Q: What does mTASK give for Rb2SCl6 in Fm-3m?
A: The mh* (harmonic average over directions) is 2.590 mₑ.

Task: estimate the TASK result for B5N4P in I-4.
Answer: mh* (harmonic average over directions) 0.514 mₑ